crystal & case & theory & remark & transition level above valence band of amorphous In2O3 (+1/-1) [eV] \\
\hline
In on Hf's site near the interface of amorphous HfO2 on amorphous In2O3 & 5.4 Å into the amorphous HfO2 from interface 1, at a site bonded to 7 O & TASK & one site in one model; includes a wider rearrangement of the stack; involves a charge at which the stack's own anions bond to each other; the same calculation in HSE06 missed its lab check & 0.34 \\